Computed values

a-InGaZnO (In:Ga:Zn = 1:3:6), O atom (bonded to 1 Ga and 3 Zn; 3.09 Å from the defect) (the higher in coupling of 2 such) at an O vacancy (charge 0; the missing O was bonded to 1 Ga and 3 Zn; nearest metals Zn at 1.4 Å, Ga at 1.6 Å, Zn at 2.4 Å, Zn at 2.6 Å and Zn at 3.3 Å) | r²SCAN (remark: such values missed their lab check; a learned potential made the glass; includes a lasting rearrangement of the glass) | nuclear quadrupole coupling constant C_Q of ¹⁷O: 3.00 MHz | asymmetry ηQ of the quadrupole coupling tensor: 0.20
gaseous SnMeEt, name: ethyl(methyl)tin | binary-encounter-Bethe (BEB) theory on Hartree-Fock orbitals with an ωB97M-V threshold (remark: this method missed its lab check) | maximum total EI cross section: 13.4 Å²
SiO2/Si(001) under 1.5% biaxial compressive strain, O atom (bonded to 2 Si at 1.60 to 1.71 Å with an angle of 140°; 3.0 Å from the defect's centre; 1.8 Å into the amorphous SiO2 from the interface) at interstitial O (charge -1; spin moment 1 μB; 4.1 Å into the amorphous SiO2 from the interface) in a stack | HSE06 (remark: one small model of the interface; includes a wider rearrangement of the stack; atoms move off their sites; a lower structure may be missing) | IAO-derived net atomic charge q(O) in the ground state: -0.94 e
GaP, iridium replacing gallium, at the chemical-potential limit giving the lowest formation energy, Δμ(Ir) = -0.95 eV, Δμ(Ga) = -0.28 eV (elemental references) | r²SCAN with HSE06 band edges (remark: not checked against measurements) | energy of formation for net charge +2 with the electron chemical potential at the VBM: 1.60 eV | energy of formation for net charge +1 with the electron chemical potential at the VBM: 1.76 eV | energy of formation for net charge 0 with the electron chemical potential at the VBM: 2.40 eV | energy of formation for net charge -1 with the electron chemical potential at the VBM: 3.75 eV | energy of formation for net charge -2 with the electron chemical potential at the VBM: 5.53 eV | energy of formation for net charge -3 with the electron chemical potential at the VBM: 8.00 eV
bare (1-102) surface of α-Al2O3, ordered monolayer of the carboxylic acid C19H38O2 (R-COOH → RCOO* + H*, R = octadecyl, H* on a surface anion), 4.11 × 10¹⁴ molecules/cm², 1 per cell | r²SCAN+rVV10 on rev-vdW-DF2 geometries (remark: not checked against measurements) | monolayer formation energy per molecule from the uncoated substrate and the vapor (negative values favorable): -4.78 eV
Hf0.5Zr0.5O2 in the tetragonal P42/nmc structure with Y replacing 12.5% of the cations and F replacing 6.25% of the anions, zero pressure, one Hf14Zr14Y4O60F4 SQS | LDA (remark: not checked against measurements) | smallest pseudocubic lattice constant: 5.055 Å | length of the middle pseudocubic axis: 5.059 Å | max(apc, bpc, cpc): 5.143 Å
wurtzite-structured AlN(0001) thin film with ruthenium (0001) top and bottom electrodes shorted together, 8 cation planes thick, hcp Ru strained to fit the film, abrupt single-domain model, with 1/3 N removed for each outermost cation at its top interface, polarized away from the top interface | HSE06 band edges on the r²SCAN+rVV10 line-up (remark: this method missed its lab check) | conduction-band offset from the electrode Fermi level (P away from the interface): 2.48 eV | electron Schottky barrier height with polarization pointing toward the interface: 3.27 eV | hole Schottky barrier height with polarization pointing away from the interface: 3.21 eV | p-type SBH (polarization into the interface): 2.42 eV
cubic Y2O3 (Ia-3), fluorine-silicon pair (F_O–Si_Y), charge -2, on the Y site with 6 O at 2.25 to 2.33 Å, atom: Y with 1 F at 2.19 Å and 5 O at 2.19 to 2.41 Å, 2.2 Å from the defect | HSE06 ΔSCF on r²SCAN geometries (remark: such values missed their lab check, which had only other elements) | Y 3d BE shift referenced to the same crystallographic site in the pristine host: -0.62 eV | Y 3d core-level binding energy shift relative to the average over Y sites in the perfect crystal: -0.54 eV
monoclinic ZrO2, lanthanum-nitrogen pair (La_Zr–N_O), S = 1/2 center of charge +1 and roughly C1 symmetry, on the O site coordinated by 3 Zr at 2.09 Å on average | DD-PBE0 on HSE06 geometries | net unpaired spin on all lanthanum atoms combined: 0.00 electrons | net unpaired spin on all nitrogen atoms combined: 0.76 electrons | net unpaired spin on all oxygen atoms combined: 0.23 electrons | net unpaired spin on all zirconium atoms combined: 0.01 electrons
bare Si(111), with adatoms and rest atoms (2×2), Cl atom (bonded to Hf; Cl-Hf 2.37 Å; one of 2 alike) of intact adsorbed HfCl4, coverage 0.65 per nm² | r²SCAN ΔSCF on r²SCAN+rVV10 geometries (remark: its lab check passed, but had no case like this; the real surface's full reconstruction is left out; partly dissociated, with a bond stretched by over 18%; at best metastable, as a reacted form is lower) | Cl 2p3/2 BE (vs. E_vac of the adsorbate-free surface, one-point calibration to experiment): 203.52 eV
bare InP(110) surface, etch step (*Br)(*P)InBr2 → the surface without it + InBr3(g) (InBr3 leaving; once the site has reacted with 3 Br2), 1.47 nm² surface cell | r²SCAN+rVV10 (remark: not checked against measurements; it's only for a move to another site; the saddle may be that of another motion) | E_act: 0.61 eV | reverse barrier from an intermediate: 1.34 eV | overall barrier including desorption (largest rise from any state to a later one): 2.27 eV
Pca2₁ Hf0.5Zr0.5O2 with 18.8% Ho on cation sites, compensated by vacancies on 4.69% of O sites, zero external stress, one Hf13Zr13Ho6O61 SQS supercell, one domain, index 1 for the long axis and 3 for the polar axis, pointing along P relative to fluorite | r²SCAN (remark: not checked against measurements; the polar phase is strongly distorted; a more distorted form of the stress-free polar phase is lower) | piezoelectric charge coefficient (d31): 1.6 pm/V | piezoelectric charge coefficient (d32): -1.5 pm/V | piezoelectric charge coefficient (d15): 2.1 pm/V | piezoelectric charge coefficient (d24): 9.3 pm/V
amorphous In-Ga-Zn oxide (In:Ga:Zn = 5:1:3), Zn atom (bonded to 4 O at 1.90 to 1.99 Å), defect-free, quenched sample 6 | HSE06 on r²SCAN geometries (remark: such values missed their lab check; a learned potential made the glass) | QCC C_Q for Zn-67: -16.6 MHz
hydroxylated α-cristobalite SiO2(101) (single silanols, 4.9 OH/nm²), band of the rock of CH3 bonded to In (mixed with the motion of the slab's own bonds; 3 modes per cell) at the reacting site after the step O-SiMe3* + InMe3 → O-InMe2* + SiMe4 (earlier: SiMe3(NMe2) binds at O-H and loses NMe2 as HNMe2), cell area 1.6 nm² | r²SCAN+rVV10 (remark: such values missed their lab check in r2SCAN+rVV10; the product may have lower forms; less sure, as it couples to atoms that were held) | harmonic vibrational frequency of the band's lowest mode: 717 cm⁻¹ | harmonic wave number of the uppermost mode in the band: 751 cm⁻¹ | harmonic vibrational frequency for an electric field normal to the surface: 746 cm⁻¹ | harmonic IR band position for light polarized parallel to the surface: 731 cm⁻¹
gas-phase dissociative electron attachment e⁻ + AlMe3(PH3) → AlMe2(PH3)⁻ (as loosely held pieces) + CH3 | PBE0-D3(BJ)//ωB97X-D3(BJ) (remark: not checked against measurements; another form is lower in this method) | thermochemical threshold at 0 K: 2.90 eV
a-InGaZnO (In:Ga:Zn = 2:1:2), O atom (bonded to 2 In and 1 Zn; 2.97 Å from the defect) at an O vacancy holding one H (charge +1; as H on metal; the missing O was bonded to 2 In and 1 Zn; nearest metals In at 2.0 Å, Zn at 2.1 Å, In at 2.1 Å, Zn at 2.9 Å and Ga at 3.6 Å) | HSE06 on r²SCAN geometries (remark: such values missed their lab check; a learned potential made the glass) | nuclear quadrupole coupling constant C_Q of ¹⁷O: 5.38 MHz
gas-phase dissociative electron attachment e⁻ + InBr3(OMe2) → InBr2(OMe2)⁻ + Br | CCSD(T)//ωB97X-D3(BJ) (remark: not checked against measurements) | thermochemical threshold at 0 K: 0.52 eV
the reaction cyclo[C(CH2O)CHCHCHCH]* → cyclo[C(CHO)CHCHCHCH]* + H* on Ir(100) | harmonic transition-state theory on RPBE//rev-vdW-DF2 | log10(kf/s⁻¹) at 200 °C: 7.8 | log10(kf/s⁻¹) at 300 °C: 8.8 | log10(kf/s⁻¹) at 400 °C: 9.5 | log10 of the site-normalized backward rate constant in s⁻¹ at unit coverages, 300 °C: 6.3
W (Pm-3n), Ir_i migration | r²SCAN (remark: not checked against measurements) | formation energy of the highest transition state for Ir migration, referenced to bulk Ir: 7.51 eV
(-111)-oriented monoclinic HfO2 with a hydroxylated surface holding 2.3 terminal OH, 2.3 bridged OH and 2.3 H2O per square nanometre, C atom (bonded to 3 H and C; one of 2 alike) of intact adsorbed iPrOH, adsorbate coverage of 0.76 per nm² | r²SCAN ΔSCF on r²SCAN+rVV10 geometries (remark: not checked against measurements) | core-level C 1s binding-energy shift relative to C bonded to 3 H and C in gaseous iPrOH, a mean over 2 such atoms: -0.43 eV | initial-state part of the C 1s shift (relative to C bonded to 3 H and C in gaseous iPrOH, a mean over 2 such atoms): 0.69 eV | final-state (screening) part of the C 1s shift (relative to C bonded to 3 H and C in gaseous iPrOH, a mean over 2 such atoms): -1.12 eV
interstitial F in the Mo(111) subsurface, F coverage 9.7 atoms/nm² (5 per cell), most weakly bound atom at its most stable subsurface site within 2.15 Å of the surface, the rest staying adsorbed | rev-vdW-DF2 (remark: metastable, as a structure with another adatom moved lies lower) | F height above the topmost atoms of the clean surface: -2.56 Å | r(F–nearest Mo): 2.07 Å | distance between F and its nearest F neighbour in the adsorbed layer: 4.22 Å | F Bader charge: -0.81 e
shorted metal-ferroelectric-metal structure of Pca2_1 HfO2(001) with Ti-terminated TiN(111) as top and bottom electrodes, 8 cation planes thick, rock-salt TiN strained to fit the film, abrupt single-domain model, polarization counted from cubic fluorite, with 1/2 O added and 1/2 H added for each outermost cation at its top interface, polarized away from the top interface, planes counted from the interface that the polarization points away from | r²SCAN+rVV10 (remark: not checked against measurements) | out-of-plane polar shift between the cation and anion sublattices at cation layer 7: 0.29 Å
HfZrO4 (Pc), La on Zr's site next to Sr on Hf's site, polar orthorhombic phase, Hf and Zr in alternate (001) planes, charge 0, spin 1/2, about C1 symmetry | HSE06 (remark: the defect's images may have set the spin's place) | net unpaired spin on all hafnium atoms combined: -0.01 electrons | net unpaired spin on all lanthanum atoms combined: 0.01 electrons | net unpaired spin on all oxygen atoms combined: 1.03 electrons | net unpaired spin on all strontium atoms combined: 0.00 electrons | net unpaired spin on all zirconium atoms combined: -0.03 electrons
Cl-terminated Si0.5Ge0.5(100)-(2×1) (one Cl per dimer atom), one impact of a neutral 15 eV Ar atom, normal incidence, aimed 0.1 Å from the highest Si atom, on a line passing 0.64 Å from an Cl 1.9 Å above the top and 0.10 Å from an Si at the top, slab at 0 K, depths below the host's highest atom, negative above it | r²SCAN molecular dynamics (remark: one trajectory, not a mean) | distance from the projectile to the nearest atom at 60 fs: 2.62 Å | distance from the projectile to the nearest atom at 98.3 fs: 2.93 Å | distance from the projectile to the nearest atom at 182.3 fs: 3.39 Å | distance from the projectile to the nearest atom at 266.3 fs: 3.48 Å | distance from the projectile to the nearest atom at 350.3 fs: 3.79 Å | distance from the projectile to the nearest atom at 434.3 fs: 4.06 Å
reaction Co(acac)2* → Co(CH3C(O)CHC(CH2)O)(acac)* + H* on Co/Si-terminated CoSi(100) precovered with 5.1 CH3 per nm², 1.56 nm² cell, acac: acetylacetonate | rev-vdW-DF2 (remark: this method missed its lab check on clean surfaces' barriers; it binds differently on the clean surface) | transition-state energy relative to that on the clean surface, both referenced to the gas phase: 2.52 eV
gas-phase reaction RuO4 + Si(OSiH3)3 → RuO3 + Si(O)(OSiH3)3, second reactant: a molecular model of an E′ centre, which is a threefold Si with an unpaired electron; surface modeled: silica | ωB97X-D3(BJ) (remark: the pair has a much lower bound form, so the molecule may stay on the site instead) | ΔS of reaction at 1 bar and 298 K: 30.7 J/(mol K)
BN (F-43m), S on N's site next to a vacancy of B, in its lowest form at each charge | r²SCAN (remark: not checked against measurements) | minimum principal component of the elastic dipole tensor, charge state -1, Fermi level at the valence band maximum (positive for expansion): -3.6 eV | middle principal elastic dipole moment at charge -1, Fermi level at VBM (sign convention: positive expands the crystal): 26.1 eV | maximum principal elastic dipole, charge -1, EF − E_VBM = 0 (positive for expansion): 26.1 eV
fluorinated anatase TiO2(101), with 5.2 terminal F and 5.2 bridging F per nm², surface Ti atom (bonded to 2 F and 4 O, and to O of the adsorbate; 1.4 Å below the adsorbate-free surface's top heavy atom) beside intact adsorbed iPrOH, coverage 0.86 per nm² | r²SCAN on r²SCAN+rVV10 geometries | net Bader charge of the titanium atom in the ground state: 2.39 e
nitrogen substituting for oxygen together with added hydrogen near the amorphous HfO2/amorphous In2O3 interface, at a depth of 0.6 Å in amorphous In2O3 from interface 1 | HISS (remark: one site in one model; includes a wider rearrangement of the stack; the passivant doesn't stay bonded at the defect; an unsure charge correction; its depth differs with its charge; not checked against measurements) | binding energy Eb referenced to an isolated H atom, positive for a bound state, with the defect charge unchanged at +4: 3.21 eV
reaction Ru(C2H5)Cp(CO)2* → Ru(CH3CH)Cp(CO)2* + H* on Ru(0001) precovered with 10.1 O per nm², surface cell area 1.59 nm² | rev-vdW-DF2 (remark: this method missed its lab check on clean surfaces' barriers; the barrier may be too high, as the path starts above the reactants' lowest state) | activation energy (Ea) relative to the adsorbed reactant state: 1.25 eV
gaseous TeH(OtBu), name: (tert-butoxo)hydridotellurium | binary-encounter-Bethe (BEB) theory on G0W0 levels//ωB97X-D3(BJ) (remark: not checked against measurements) | total ionization cross section at an incident electron energy of 10 eV: 0.548 Å² | total ionization cross section at an incident electron energy of 12 eV: 1.38 Å² | total ionization cross section at an incident electron energy of 15 eV: 3.49 Å² | total ionization cross section at an incident electron energy of 20 eV: 7.79 Å² | total ionization cross section at an incident electron energy of 30 eV: 13.8 Å² | total ionization cross section at an incident electron energy of 50 eV: 18.3 Å²
CHC(C)CC* → CCCC* + CH* on Al/Ru-terminated RuAl(110) | RPBE//rev-vdW-DF2 (remark: not checked against measurements) | reaction energy relative to isolated adsorbed species, without coadsorbate interactions: -0.81 eV